DFT results

[r²SCAN-D4//ωB97X-D3(BJ)] gas-phase CH₂⁺ formation via e⁻ + CH₂FCH₂ → CH₂F + CH₂⁺ + 2e⁻, parent molecule: 2-fluoroethyl radical (remark: not checked against measurements): thermochemical threshold energy at 0 K = 14.67 eV
[B2GP-PLYP-D3(BJ)//ωB97X-D3(BJ)] gas-phase DI process e⁻ + In(OH)₃ → 2e⁻ + In(OH)₂⁺ + OH (remark: not checked against measurements): thermochemical threshold energy at 0 K = 11.20 eV